DFT results

formula  functional  relative total energy (C2/c phase taken as zero) [meV/atom]
beta-quartz silicon(IV) oxide  MACE-MPA-0+D3(BJ) (machine-learned potential)  3.97